First-principles data

GGA-PBEsol gives BaAs2 in P2_1/m, #11 (cell parameters taken from CaAs2) a mean nearest-neighbour (NN) spacing of 2.646 angstrom and an average distance from the Ba site to its 9 nearest neighbors of 3.092 angstrom.

r²SCAN gives MgAg2SnSe4 in P-42m (on the lattice of MgAg2SnS4) a mean nearest-neighbour (NN) spacing of 2.477 angstrom and an average distance from the Se site to its 4 nearest neighbors of 2.495 angstrom.

r²SCAN gives Ga4AlP5 in I-4, #82 (cell parameters taken from Ga4AlAs5) a mean nearest-neighbour (NN) spacing of 2.454 angstrom and an average distance from the P site to its 4 nearest neighbors of 2.455 angstrom.

r²SCAN predicts that Nb3Au2 in I4/mmm, #139 (+3% uniaxial deformation along [100], cell otherwise fixed) has a mean nearest-neighbour (NN) spacing of 2.874 angstrom, a minimum first-shell distance around Au of 2.871 angstrom and a longest Au–X distance (X = first-shell neighbor) of 3.504 angstrom.

GGA-PBEsol gives Ba2SrNa in Cmm2 (on the lattice of Ba2SrCa) a mean nearest-neighbour (NN) spacing of 3.936 angstrom and an average distance from the Na site to its 14 nearest neighbors of 4.251 angstrom.

HSE gives RbLi2Bi in Pmmn, #59 (cell parameters taken from CsLi2Bi) a mean nearest-neighbour (NN) spacing of 3.090 angstrom and an average distance from the Rb site to its 12 nearest neighbors of 4.031 angstrom.

r²SCAN predicts that Zr3HfCN3 in Amm2, #38 (cell parameters taken from Zr3NbCN3) has a mean nearest-neighbour (NN) spacing of 2.266 angstrom and an average distance from the Hf site to its 6 nearest neighbors of 2.261 angstrom.

r²SCAN gives MoNiGa in P-62m, #189 (cell parameters taken from TaNiGa) a mean nearest-neighbour (NN) spacing of 2.454 angstrom and an average distance from the Mo site to its 11 nearest neighbors of 2.766 angstrom.

r²SCAN gives MgYCuZn in F-43m (on the lattice of MgScCuZn) a mean nearest-neighbour (NN) spacing of 2.788 angstrom and an average distance from the Y site to its 8 nearest neighbors of 2.788 angstrom.

r²SCAN+rVV10 predicts that HfTe2 in P63mc (+2% biaxial strain in the (0001) plane, other dimensions held) has a mean nearest-neighbour (NN) spacing of 2.899 angstrom, a minimum first-shell distance around Hf of 2.898 angstrom and a longest Hf–X distance (X = first-shell neighbor) of 2.902 angstrom.

HSE gives Al6Si5 in R-3c (-2.4% biaxial strain in the (0001) plane, other dimensions held) a mean nearest-neighbour (NN) spacing of 2.421 angstrom, a minimum first-shell distance around Si of 2.352 angstrom and a longest Si–X distance (X = first-shell neighbor) of 2.560 angstrom.

GGA-PBEsol gives LaWO4 in Cmmm (on the lattice of ScWO4) a mean nearest-neighbour (NN) spacing of 1.902 angstrom and an average distance from the La site to its 6 nearest neighbors of 2.166 angstrom.